Calculated properties

Si(100)-(2×1), with one OH and one H on each dimer, and every OH on the same side of the row, band of the Si-H stretch of SiH bonded to three Si (one mode per cell) at the reacting site after the step O-H* + HfCl4 → O-HfCl3* + HCl, 1.2 nm² cell | r²SCAN+rVV10 (remark: the product may have lower forms) | harmonic vibrational frequency 2189 cm-1 | 0→1 transition wavenumber (Morse oscillator estimate) 2111 cm-1 | harmonic frequency with H replaced by D 1574 cm-1